First-principles data

orthorhombic In3Ni3Rh3ScY2 in Imm2 / HSE06 / density of states within about 0.4 eV of the Fermi level 0.448 states/eV per atom
monoclinic AgAlCdSe3 in Cm / r²SCAN / volume 26 Å³ per atom
orthorhombic N2TaV in Cmc21 / r2SCAN+SOC / volume 10 Å³ per atom
La2InFeO6 in R-3 / PBEsol (remark: not the ground state) / formation energy -2.4 eV per atom
cubic AlGa3N4 in P-43m, +1.6% uniaxial strain along [001], other dimensions held / r²SCAN / mean distance to the nearest neighbour 1.925 Å / shortest distance from N to its first shell of neighbours 1.902 Å / longest distance from N to its first shell of neighbours 1.962 Å
TaCoPtZn in I-4m2 / r²SCAN / volume 14 Å³ per atom
tetragonal As2AuCoPd2 in P-4m2 / HISS / density of states within about 0.2 eV of the Fermi level 0.369 states/eV per atom / spin polarisation near the Fermi level -10.00 % / largest spin moment on one atom 2.562 μB
orthorhombic Rh5Ti in Cmmm / optB88-vdW / volume 14 Å³ per atom